First-principles data

We ran PBEsol + Boltzmann transport with a constant mean free path on B19 MgCd (crystal structure from r2SCAN, cell edges b, a, c in order of increasing length) (remark: the same calculation in r2SCAN missed its lab check) and found that its normal Hall coefficient at 295 K (low field along a, negative for n-type conduction) is 1.82 ×10⁻¹⁰ m³/C, its ordinary Hall effect (OHE) coefficient in a weak b-axis magnetic field at 295 K (negative for electrons) is 0.328 ×10⁻¹⁰ m³/C, its ordinary Hall coefficient R0 in the low-field limit (T = 295 K, H ∥ c, negative for electrons) is 1.82 ×10⁻¹⁰ m³/C and its direction-averaged ordinary low-field Hall coefficient RH at 295 K (negative for electrons) is 1.32 ×10⁻¹⁰ m³/C.

When the gas-phase ion-pair formation e⁻ + FeI2(CO)4 → FeI2(CO)3⁻ + CO⁺ + e⁻ is calculated with r2SCAN-D4//ωB97X-D3(BJ) (remark: not checked against measurements), the thermodynamic energy threshold E_thr at 0 K is 11.65 eV.

We ran LDA on 3-layer MoSe2 with AbA BcB AbA stacking (bottom-up stacking notation, uppercase anions, clamped-ion calculation with symmetric dual-gate doping and 300 K carriers) (remark: not checked against measurements; rough if the carriers fill a light pocket) and found that its EF relative to the VBM (ps = 3×10¹³ cm⁻²) is -68 meV, its EF relative to the VBM (ps = 1×10¹³ cm⁻²) is -9 meV, its EF relative to the VBM (ps = 0.3×10¹³ cm⁻²) is 31 meV, its Fermi-level offset EF − Ec at an n-type sheet carrier concentration of 0.3×10¹³ cm⁻² is -68 meV, its Fermi-level offset EF − Ec at an n-type sheet carrier concentration of 1×10¹³ cm⁻² is -34 meV and its Fermi-level offset EF − Ec at an n-type sheet carrier concentration of 3×10¹³ cm⁻² is 1 meV.

When the reaction O-AlCl2* + H2O + H2O → O-AlCl(OH)* + HCl + H2O (co-reactant's ligand exchange; following O-H* + AlCl3 → O-AlCl2* + HCl; the grafted Al is bonded to one O and one OH of the surface) on α-cristobalite SiO2(101) with 4.9 single silanols per nm² (1.63 nm² cell) is calculated with r2SCAN+rVV10 (remark: the saddle covers only part of the step), the Bader net atomic charge on the reacting Al atom, transition state is 2.57 e and the Bader net atomic charge on the reacting Cl atom, transition state is -0.73 e.

We ran HSE06 on r2SCAN geometries on an O atom (bonded to 2 In and 2 Zn; 3.56 Å from the defect) at an O vacancy (charge 0; the missing O was bonded to 1 In and 3 Zn; nearest metals Zn at 1.7 Å, Zn at 1.8 Å, In at 2.0 Å, Zn at 2.4 Å and In at 3.3 Å) in amorphous InZnO_x (In/Zn = 1/3) (remark: such values missed their lab check; a learned potential made the glass) and found that its ¹⁷O NMR quadrupolar coupling parameter C_Q is -1.22 MHz.

When 1.5 HCl/nm² adsorbed on hydroxylated monoclinic ZrO2(-111) with an initial bridging-OH coverage of 4.5 nm⁻² (lateral cell area of 1.33 nm²) is calculated with r2SCAN+rVV10 (remark: a rebuilt layer, which a real surface needn't reach), the vacuum potential energy step change from the unmodified surface, relative to the deep-slab potential is 0.48 eV.

We ran PBE0-D3(BJ)//ωB97X-D3(BJ) on the gas-phase dissociative electron attachment e⁻ + i-C3F7CN → CF3CFCN⁻ + CF3 (parent molecule: heptafluoroisobutyronitrile) (remark: not checked against measurements) and found that its thermodynamic energy threshold E_thr at 0 K is 0.61 eV.

When a Zn atom (bonded to 4 O; 2.67 Å from the defect) at an O vacancy holding one H (charge +1; as H on metal; the missing O was bonded to 2 In and 1 Ga; nearest metals Ga at 1.7 Å, In at 2.2 Å, In at 2.3 Å, Zn at 2.7 Å and Zn at 3.5 Å) in amorphous In-Ga-Zn oxide (In:Ga:Zn = 4:2:3) is calculated with LAK on r2SCAN geometries (remark: such values missed their lab check; a learned potential made the glass), the ⁶⁷Zn NMR quadrupolar coupling parameter C_Q is 19.8 MHz.

When wurtzite AlN with Ca on 8.33% of the cation sites and Si on 8.33% of the cation sites ((0001) film at -3% biaxial strain, one quasi-random Al40Ca4Si4N48 cell) is calculated with r2SCAN+rVV10 (remark: not checked against measurements), the clamped static relative permittivity perpendicular to the c axis is 7.97 and the εzz (static, z ∥ c) at constant strain is 9.57.

When the reaction Mo(C6H6)2 → Mo(C6H6)* + C6H6 at a full inhibitor layer of bis(dimethylamino)dimethylsilane (bound by SiMe2(NMe2)2 + H* → SiC4H12N* + C2H7N; 1.8 per nm²), less one molecule per cell, on OH-terminated amorphous Al2O3 (7.2 OH nm⁻²) (lateral cell area: 1.11 nm²) is calculated with optB88-vdW//r2SCAN+rVV10 (remark: not checked against measurements; a structure isn't fully relaxed; from a constrained structure, not a true saddle; one patch of a glass that a learned potential made; the slab has a lower form; the true top may be higher), the transition-state energy relative to the separated reactants is -0.22 eV and the ETS(inhibited) − ETS(uninhibited), each at its best site is -0.84 eV.

When wurtzite-type AlN with magnesium substituted on 4.17% and hafnium on 4.17% of the cation sites (no applied stress, one SQS realization with cell contents Al44Mg2Hf2N48, uniformly poled (one domain)) is calculated with r2SCAN+rVV10 (remark: not checked against measurements), the 33 component of the piezoelectric stress tensor e is 1.70 C m⁻², the 31 component of the piezoelectric stress tensor e is -0.63 C m⁻², the 15 component of the piezoelectric stress tensor e is -0.31 C m⁻² and the effective piezoelectric stress coefficient e31,f of a clamped film is -1.20 C m⁻².

When the (21-31) twin boundary in hcp Ru with W solute (A = 0.93 nm² per solute) is calculated with RPBE (remark: the same calculation in r2SCAN missed its lab check), the impurity segregation energy from substitutional solution in bulk ruthenium, energetically most favourable site (negative if bound) is -0.21 eV.

We ran r2SCAN + spin-orbit coupling + a Boltzmann size-effect model on Ni3Sn (Pmmn) (averaged over orientations, single crystal with fully diffuse surfaces, with the a axis shorter than b) (remark: not checked against measurements; its bulk resistivity comes from a calculation that missed its lab check) and found that its 295 K resistivity of a 5 nm-thick film is 18.3 μΩ·cm, its 295 K resistivity of a 10 nm-thick film is 13.4 μΩ·cm, its 295 K resistivity of a 20 nm-thick film is 10.7 μΩ·cm and its 295 K resistivity of a 50 nm-thick film is 9.12 μΩ·cm.

We ran PBE0-D3(BJ)/SMD//B3LYP-D4 on Si-N bond scission by aqueous H3PO4 in Si(NH2)F2-NHSiH3 (a model cluster for Si3N4) (associative pathway, 3 additional explicit waters, etchant concentration 1 mol/L) (remark: this method missed its lab check) and found that its relative Gibbs energy of the pre-reactive complex (25 °C, separated reactants as zero) is 14.8 kJ mol⁻¹, its ΔG of the first intermediate (adduct) vs. separated reactants at 25 °C is -33.0 kJ mol⁻¹, its ΔG‡(TS2) with respect to the separated reactants for Si–O bond formation at 25 °C is 3.4 kJ mol⁻¹, its ΔG(IM2) relative to isolated reactants (adduct, T = 25 °C) is -14.9 kJ mol⁻¹, its Gibbs free energy of the third intermediate (adduct) relative to the separated reactants at 25 °C is -49.8 kJ mol⁻¹ and its free energy ΔG of the fourth reaction intermediate referenced to infinitely separated reactants (adduct, 25 °C) is -65.0 kJ mol⁻¹.

We ran r2SCAN-D4//ωB97X-D3(BJ) on the production of SiH3⁻ plus In(SiH3) by dissociative attachment of a free electron to vapor-phase In(SiH3)2 (remark: not checked against measurements) and found that its thermodynamic energy threshold E_thr at 0 K is 0.03 eV.

When the reaction Si-O + H2O → Si-OH + H-O of one molecule with one Si-O bond in a-Si4O5N2 (at one 1.65 Å bond picked for a low transition state, with the attacked Si bonded to 2 O and 2 N, and the leaving O to 2 Si at an angle of 91° to the bond, before the molecule comes) is calculated with r2SCAN+rVV10 (remark: a learned potential made the glass), the Bader atomic charge Q of the attacked silicon centre is 3.13 e and the QTAIM charge of the leaving O atom is -1.62 e.